We ran r²SCAN on ordered In$_{0.75}$Ga$_{0.25}$As$_{0.75}$P$_{0.25}$ (P4/mmm, #123) ((001) plane strained biaxially by +1.2%) and found that its strain perpendicular to the (001) plane is -0.588 %. When Ce1 Fe1 Si1 (P4/nmm, #129) ((001) plane strained biaxially by +2.25%) is calculated with GGA-PBEsol, the strain perpendicular to the (001) plane is -1.487 %. When Au1 Li1 O4 Sr2 (P4/mmm, #123) ((001) plane strained biaxially by -1%) is calculated with HSE, the strain perpendicular to the (001) plane is 0.382 %. When Bi2 O1 S2 (P4/nmm, #129) ((001) plane strained biaxially by -1.5%) is calculated with HSE06+D3, the strain perpendicular to the (001) plane is 1.281 %. When ZnAc2O4 (I4/mmm) (-0.5% biaxial strain in the (001) plane) is calculated with HSE, the strain perpendicular to the (001) plane is 0.418 %. When Br1 O1 Sb1 (P4/nmm, #129) ((001) plane strained biaxially by +4.5%) is calculated with HSE06+D3, the strain perpendicular to the (001) plane is -5.448 %. We ran r²SCAN on Fe1 O6 Sr2 Ta1 (P4/mmm, #123) ((001) plane strained biaxially by +2%) and found that its strain perpendicular to the (001) plane is -1.425 %. We ran r²SCAN on Cr1 In1 Pt2 (P4/mmm, #123) ((001) plane strained biaxially by -2.4%) and found that its strain perpendicular to the (001) plane is 2.729 %.